Computed values

compound; symmetry; case; method; result
cubic Rh6Sc2B; Fm-3m; -; PBE; "density 9.25 g/cm³; energy above competing phases -72 meV/atom; cohesive energy 6.19 eV/atom; states at Fermi level 0.64 per eV per atom"
tetragonal Hg4K; I4/mmm; nonmagnetic calculation; r2SCAN; "density 9.08 g/cm³; cohesive energy 0.74 eV/atom; states at Fermi level 0.42 per eV per atom"
orthorhombic Au2Sr3As2; Immm; nonmagnetic calculation; PBE; volume 27.8 Å³/atom
CrRuF7; P21; -; r2SCAN+U; energy of formation -2.38 eV/atom